surface reaction CH₂C(O)CHCHCHCH(ads) + O(ads) → CH₂C(O)CHCCHCH(ads) + OH(ads) on Rh(111) | r²SCAN+rVV10//rev-vdW-DF2 (remark: the same calculation in rev-vdW-DF2 missed its lab check; the slab's lower magnetic state isn't used) | Ea relative to separately adsorbed reactants 1.56 eV
acac(ads) + N₂H₄(ads) → Hacac(ads) + NH₂NH(ads) on Ru(10-15), Hacac: acetylacetone (enol), acac: acetylacetonate | r²SCAN+rVV10//rev-vdW-DF2 (remark: the same calculation in rev-vdW-DF2 missed its lab check) | Ea relative to separately adsorbed reactants 0.65 eV